DFT results

## gaseous TiHBr3
PBE0-D3(BJ) results
Ti-H distance (centre to ligand): 1.659 Å
Ti-Br distance (centre to ligand): 2.309 Å
intrinsic atomic orbital charge on the central Ti: 1.06 e
Bader charge on the central Ti: 1.88 e